Simulation summary

When GeHfO4 (space group Cmmm) is calculated with HSE06@PBE, the calculated Eg^dir is 3.262 eV.